{"compound": "TiMoN2", "space_group": "No. 164", "method": "WC", "average Fermi velocity [10⁵ m/s]": 3.755}
{"compound": "niobium phosphide", "space_group": "No. 194", "system": "started as wurtzite", "method": "LDA", "remark": "doubtful", "average Fermi velocity [10⁵ m/s]": 4.254}
{"compound": "L12 TiPt3", "space_group": "Pm-3m", "system": "+1% biaxial strain in the (110) plane", "method": "WC", "average Fermi velocity [10⁵ m/s]": 2.740}
{"compound": "NbVN2", "space_group": "No. 156", "system": "+2% uniaxial strain along [1-100]", "method": "PBE", "average Fermi velocity [10⁵ m/s]": 2.622, "E_strain [meV/atom]": 1.711, "uniaxial stress σ (positive in tension) [GPa]": 2.592}
{"compound": "GaSi2", "space_group": "No. 164", "method": "r2SCAN", "average Fermi velocity [10⁵ m/s]": 13.21}
{"compound": "AgNiCu2", "space_group": "No. 99", "system": "on the lattice of CoNiCu2", "method": "MS2", "average Fermi velocity [10⁵ m/s]": 6.425}
{"compound": "Au3Cu", "space_group": "No. 221", "system": "-1% uniaxial strain along [001]", "method": "WC", "average Fermi velocity [10⁵ m/s]": 8.263}
{"compound": "delta-tantalum nitride", "method": "PBEsol", "average Fermi velocity [10⁵ m/s]": 10.18}
{"compound": "CsCl-type AuLi", "space_group": "No. 221", "method": "PBE", "remark": "doubtful", "average Fermi velocity [10⁵ m/s]": 9.081}
{"compound": "ZrCrN2", "space_group": "No. 187", "method": "WC", "average Fermi velocity [10⁵ m/s]": 1.647}
{"compound": "Pb3Sn", "space_group": "No. 12", "method": "PBEsol", "remark": "doubtful", "average Fermi velocity [10⁵ m/s]": 11.49}
{"compound": "Fe3Co", "space_group": "No. 221", "system": "on the lattice of Fe3Pt", "method": "revPBE", "remark": "doubtful", "average Fermi velocity [10⁵ m/s]": 2.254}
{"compound": "L12 Ni3Mn", "space_group": "Pm-3m", "method": "PBE", "remark": "doubtful", "average Fermi velocity [10⁵ m/s]": 2.638}
{"compound": "GaBNSb", "space_group": "No. 25", "system": "at 6 GPa", "method": "rev-vdW-DF2", "remark": "doubtful", "average Fermi velocity [10⁵ m/s]": 8.003}
{"compound": "NiCu", "space_group": "No. 65", "method": "PBE", "average Fermi velocity [10⁵ m/s]": 3.187, "energy relative to the P-6m2 phase [meV/atom]": 35.84}
{"compound": "alpha-manganese telluride", "system": "+0.8% biaxial strain in the (0001) plane", "observed": "unstrained MnTe (NiAs type, P63/mmc): ordered moment = 5 μB (for Mn)", "method": "WC", "average Fermi velocity [10⁵ m/s]": 2.670, "largest on-site spin moment [Bohr magnetons]": 4.083}